Computed values

Compound  System  Method  ⟨d(C–In)⟩ (defect C, 4 neighbors, 64-site cell, 1 k-point) [angstrom]
InP  defect pair of a C-for-P substitution and a S-for-P substitution, q = 0, point group Cs  HSE06 at r²SCAN's lattice  2.225